{"compound": "hydroxylated α-cristobalite SiO₂(101) (4.9 OH/nm², single silanols)", "system": "etch step (*O)3Si(OCH3) + HF(g) → (*O)3SiF + CH3OH(g) (HF replacing OCH3), 1.63 nm² cell", "method": "transition-state theory on RPBE//r2SCAN+rVV10", "remark": "r2SCAN+rVV10 missed its lab check on barriers", "log₁₀[r(1 Torr, 250 °C)/s⁻¹] for reaction from the gas phase (r per free site)": -7.8, "log₁₀[r(1 Torr, 600 °C)/s⁻¹] for reaction from the gas phase (r per free site)": -3.8, "decadic logarithm of the barrier-crossing rate constant in s⁻¹ from the adsorbed state at 25 °C": -11.1, "decadic logarithm of the barrier-crossing rate constant in s⁻¹ from the adsorbed state at 250 °C": -1.1, "decadic logarithm of the barrier-crossing rate constant in s⁻¹ from the adsorbed state at 600 °C": 4.3}
{"compound": "H/Si₀.₅Ge₀.₅(100)-(2×1) at a coverage of one H on each dimer atom", "system": "etch step (*Si)SiF3 + HF(g) → *SiH + SiF4(g) (HF breaking the last Si-Si back bond; once the site has reacted with 2 HF), at the Si that starts bonded to F at 1.58, F at 1.59, F at 1.59 and Si at 2.33 Å, whose 2.33 Å bond breaks, 1.22 nm² cell", "method": "transition-state theory on HSE06-D3(BJ)//r2SCAN+rVV10 with a ωB97M-V cluster correction", "remark": "r2SCAN+rVV10 missed its lab check on barriers; one random arrangement of the alloy", "log₁₀[r(1 Torr, 25 °C)/s⁻¹] for reaction from the gas phase (r per free site)": -19.7, "log₁₀[r(1 Torr, 250 °C)/s⁻¹] for reaction from the gas phase (r per free site)": -10.0, "log₁₀[r(1 Torr, 600 °C)/s⁻¹] for reaction from the gas phase (r per free site)": -4.8, "decadic logarithm of the barrier-crossing rate constant in s⁻¹ from the adsorbed state at 25 °C": -13.2, "decadic logarithm of the barrier-crossing rate constant in s⁻¹ from the adsorbed state at 250 °C": -2.3}
{"compound": "H-terminated Si(110)", "system": "reaction CH3(g) + H* → CH4(g) (abstraction by a radical) at a surface Si atom, 1.25 nm² cell", "method": "transition-state theory on r2SCAN+rVV10", "remark": "this method missed its lab check on barriers", "log10 of the pseudo-first-order rate constant (s⁻¹) for reaction of a free site with the gas at 1 Torr and 400 °C": 4.0, "log10 of the pseudo-first-order rate constant (s⁻¹) for reaction of a free site with the gas at 1 Torr and 600 °C": 4.1, "log10 of the pseudo-first-order rate constant (s⁻¹) for reaction of a free site with the gas at 1 Torr and 800 °C": 4.2, "log10 of the pseudo-first-order rate constant (s⁻¹) for reaction of a free site with the gas at 1 Torr and 1000 °C": 4.3}
{"compound": "clean Si(001)-2×1, with one C atom in the nearest like top site that isn't bonded to the site", "system": "reaction Si2H6(g) → Si2H5* + H* (dissociative adsorption) at the two atoms of one dimer (bare Si and bare Si), 2.36 nm² cell", "method": "transition-state theory on r2SCAN+rVV10", "remark": "this method missed its lab check on barriers", "log10 of the gas-surface reaction rate in s⁻¹ per free site at a reactant gas pressure of 1 Torr and 400 °C": 4.6, "log10 of the gas-surface reaction rate in s⁻¹ per free site at a reactant gas pressure of 1 Torr and 600 °C": 4.0, "log10 of the gas-surface reaction rate in s⁻¹ per free site at a reactant gas pressure of 1 Torr and 800 °C": 3.6, "log10 of the gas-surface reaction rate in s⁻¹ per free site at a reactant gas pressure of 1 Torr and 1000 °C": 3.4, "log k (base 10, s⁻¹) referenced to the adsorbed state, T = 400 °C": 11.2, "log k (base 10, s⁻¹) referenced to the adsorbed state, T = 600 °C": 11.4}
{"compound": "amorphous InGaZnO₄ with 6.9 OH/nm²", "system": "reaction O-TaCl4* + H2O → O-TaCl3(OH)* + HCl (co-reactant's ligand exchange; following O-H* + TaCl5 → O-TaCl4* + HCl; the grafted Ta is bonded to one O and one OH of the surface), 1.16 nm² cell", "method": "transition-state theory on rev-vdW-DF2//r2SCAN+rVV10", "remark": "r2SCAN+rVV10 missed its lab check on barriers; a higher saddle may lie on the way; one patch of a glass that a learned potential made", "log10 of the gas-surface reaction rate in s⁻¹ per free site at a reactant gas pressure of 1 Torr and 200 °C": 0.0, "log10 of the gas-surface reaction rate in s⁻¹ per free site at a reactant gas pressure of 1 Torr and 300 °C": 0.4, "log10 of the gas-surface reaction rate in s⁻¹ per free site at a reactant gas pressure of 1 Torr and 400 °C": 0.8}
{"compound": "surface-fluorinated monoclinic HfO₂(1̄11) (F coverage: 18.3 atoms/nm²)", "system": "ligand transfer F* + Ga(CH3)3 → CH3* + GaF(CH3)2, which hands CH3 to a top Hf atom (originally bonded to 5 F and 3 O), 1.31 nm² cell", "method": "transition-state theory on HSE06-D3(BJ)//r2SCAN+rVV10", "remark": "r2SCAN+rVV10 missed its lab check on barriers; a lower path may exist; the products lie above the transition state; the starting site has a lower form; the surface is metastable, as it has a lower form", "log10 of the rate of passing over the activation barrier in s⁻¹ per available site, gas reactant at 1 Torr, 150 °C": -2.0, "log10 of the rate of passing over the activation barrier in s⁻¹ per available site, gas reactant at 1 Torr, 250 °C": -1.8, "log10 of the rate of passing over the activation barrier in s⁻¹ per available site, gas reactant at 1 Torr, 350 °C": -1.6, "common logarithm of the elementary-step rate constant in s⁻¹ at 150 °C, referenced to the adsorbed state": 3.1, "common logarithm of the elementary-step rate constant in s⁻¹ at 250 °C, referenced to the adsorbed state": 4.6, "common logarithm of the elementary-step rate constant in s⁻¹ at 350 °C, referenced to the adsorbed state": 5.6}
{"compound": "β-Si₃N₄ (0001) slab with 6.0 surface NH₂ and 6.0 surface NH per square nanometer", "system": "etch step (*N)2(*NH)Si(NH2) + COF2(g) → (*N)2(*NH)SiF + NH2(COF)(g) (COF2 replacing NH2), 1.50 nm² cell", "method": "transition-state theory on r2SCAN+rVV10", "remark": "this method missed its lab check on barriers; a barrierless path may exist", "log10 of the rate of passing over the activation barrier in s⁻¹ per available site, gas reactant at 1 Torr, 25 °C": -0.9, "log10 of the rate of passing over the activation barrier in s⁻¹ per available site, gas reactant at 1 Torr, 250 °C": -0.4, "log10 of the rate of passing over the activation barrier in s⁻¹ per available site, gas reactant at 1 Torr, 600 °C": -0.1, "common logarithm of the elementary-step rate constant in s⁻¹ at 25 °C, referenced to the adsorbed state": 1.9, "common logarithm of the elementary-step rate constant in s⁻¹ at 250 °C, referenced to the adsorbed state": 6.4, "common logarithm of the elementary-step rate constant in s⁻¹ at 600 °C, referenced to the adsorbed state": 8.8}
{"compound": "clean Ge(001)-2×1", "system": "reaction Si2H6(g) → Si2H5* + H* (dissociative adsorption) at the two atoms of one dimer (bare Ge and bare Ge), 2.56 nm² cell", "method": "transition-state theory on r2SCAN+rVV10", "remark": "this method missed its lab check on barriers", "log10 of the gas-surface reaction rate in s⁻¹ per free site at a reactant gas pressure of 1 Torr and 300 °C": 1.8, "log10 of the gas-surface reaction rate in s⁻¹ per free site at a reactant gas pressure of 1 Torr and 400 °C": 1.7, "log10 of the gas-surface reaction rate in s⁻¹ per free site at a reactant gas pressure of 1 Torr and 500 °C": 1.7, "log k (base 10, s⁻¹) referenced to the adsorbed state, T = 300 °C": 8.3, "log k (base 10, s⁻¹) referenced to the adsorbed state, T = 400 °C": 8.9, "log k (base 10, s⁻¹) referenced to the adsorbed state, T = 500 °C": 9.4}